First-principles data

OH-terminated amorphous SiO₂ (4.1 OH nm⁻²), band of the Hf-Cl stretch of Cl bonded to Hf (mixed with the torsion of OH bonded to Si; 2 modes per cell) at the reacting site after the step O-H* + HfCl4 → O-HfCl3* + HCl, 1.5 nm² cell by rev-vdW-DF2 (remark: not checked against measurements; one small patch, and a learned potential made the glass; the product may have lower forms; less sure, as it couples to atoms that were held) → infrared intensity (per cell, field normal to the surface) 27 km/mol